Computed values

HSE06 on r2SCAN geometries run on glassy InGaZnO4, O atom (bonded to 1 In, 1 Ga and 1 Zn; to 1 In, 1 Ga and 2 Zn without the defect; 2.66 Å from the defect) at an O vacancy holding one H (charge +1; as H on metal; the missing O was bonded to 1 In, 1 Ga and 1 Zn; nearest metals Ga at 1.7 Å, Zn at 2.1 Å, In at 2.3 Å, Zn at 2.8 Å and Zn at 3.0 Å) (remark: such values missed their lab check; a learned potential made the glass; the sign means little, as η is near 1) finished: ¹⁷O C_Q = 2.72 MHz